First-principles data

Compound; Space group; Functional; Remark; Calculated energy band gap [eV]
MnRuVZn; F-43m, #216; r²SCAN; doubtful; 0.00